Formula & Space group & Method & Volume [Å³ per atom] \\
\hline
Au7Pb & Fm-3m & PET-OMat-S (machine-learned potential) & 19.2 \\